DFT results

1. clean TiN(100), WCl5 adsorbed on a full inhibitor layer of acetic acid (bound by AcOH → C2H3O2* + ½ H2; 5.6 per nm²), 1.78 nm² surface unit cell: r2SCAN+rVV10 (remark: the adsorbed precursor is ionized, so this holds only at about one per cell) closest Cl···H contact, Cl of the molecule to H of an inhibitor 2.67 Å, elevation of the precursor's W above the highest non-hydrogen atom of the undisturbed layer 2.4 Å, Bader net charge of the adsorbate -0.68 e